Simulation summary

| crystal | symmetry | case | theory | remark | result |
|---|---|---|---|---|---|
| hexagonal La₂O₃ | P-3m1 | Ge_La, total magnetic moment 1 μB for q = -2 and 0 μB for q = -3 | DFT-r2SCAN | one charge is never the lowest (negative U); it has rearranged away from the named sites; such energies were too low in their lab check | Franck-Condon photoionization energy for electron release from charge -3 1.60 eV |
| bare TiO₂ anatase (001) | - | etch step NF3(g) → 2 F (each on 1 Ti) + NF (on 1 O), with the surface's Ti-O and Ti-O parted (NF3 breaking its N-F bond), in-plane supercell area: 1.28 nm2 | RPBE//r2SCAN+rVV10 | not checked against measurements; the surface is metastable, as it has a lower form | activation barrier relative to the adsorbed state 0.34 eV; TS energy relative to separated reactants 0.57 eV; activation energy of the reverse reaction 5.04 eV; effective barrier, defined as the largest rise from any state to a later state 0.57 eV |
| amorphous ternary oxide containing gallium and zinc in a mole ratio of 1 to 1 | - | Zn atom (bonded to 4 O at 1.92 to 1.98 Å), quenched structure 8, no defects | DFT-r2SCAN | such values missed their lab check; a learned potential made the glass | ⁶⁷Zn NQCC (C_Q) 13.9 MHz; EFG asymmetry parameter η 0.52 |
| monoclinic ZrO₂ | P2₁/c | (F_O + Nb_Zr) complex, most favourable atomic arrangement for each defect charge | DD-r2SCAN | the supercell may bias an open shell's anisotropy; not checked against measurements | P_min (q = 0), lowest principal value of the elastic dipole tensor P_ij (P > 0 for expansion) -1.1 eV; intermediate eigenvalue of the elastic dipole tensor in charge state 0 (positive for lattice expansion) 1.7 eV; largest eigenvalue of the defect force-dipole tensor at charge 0 (positive when the defect expands the lattice) 4.1 eV |
| Σ5 (001) coincidence-site-lattice twist boundary decorated with carbon in body-centred cubic tungsten | - | interstitial solute, 1.0×10¹⁴ atoms/cm² | PBEsol + SOC + Landauer transport | the same calculation in r2SCAN missed its lab check on pure metals' clean boundaries; may not be converged | excess specific resistance relative to the clean boundary -0.32 fΩ m²; AR 1.93 fΩ m²; mean electron reflectance 61.1 %; ballistic Landauer conductance per unit area 0.3170 ×10¹⁵ S/m² |
| α-cristobalite SiO2(101) with 4.9 single silanols per nm² | - | band of the antisymmetric C-H stretch of CH3 bonded to Si (6 modes per cell) at the reacting site before the step O-SiMe3* + MoO2Cl2 → O-MoO2Cl* + SiMe3Cl (earlier: SiMe3(NMe2) binds at O-H and loses NMe2 as HNMe2), 1.6 nm² cell | DFT-PBEsol | such values missed their lab check in r2SCAN+rVV10 | intensity-weighted mean harmonic frequency 3036 cm^-1 |
| zinc-blende SiC | - | I_C, q = +1, defect density 1×10²⁰ cm⁻³, without phonon-carrier scattering | r2SCAN + T-matrix and Boltzmann transport | this method missed its lab check on dopants that give free carriers; the defect's scattering is probably a little low | average defect scattering rate of 2 THz phonons from the force-constant difference alone 0.14 ns⁻¹; average defect scattering rate of 3 THz phonons from the force-constant difference alone 0.98 ns⁻¹; average defect scattering rate of 4 THz phonons from the force-constant difference alone 8.0 ns⁻¹; average defect scattering rate of 6 THz phonons from the force-constant difference alone 110 ns⁻¹; average defect scattering rate of 8 THz phonons from the force-constant difference alone 93 ns⁻¹; average defect scattering rate of 12 THz phonons from the force-constant difference alone 110 ns⁻¹ |
| Mo₂C | Pbcn | vacancy-mediated molybdenum self-diffusion, self-diffusion, lattice parameters a < c < b | HSE06 on r2SCAN geometries | not checked against measurements; a hybrid on so coarse a k-mesh is unreliable in a metal; activation energies built on it missed their lab check | activation energy for migration within the (010) plane 2.65 eV |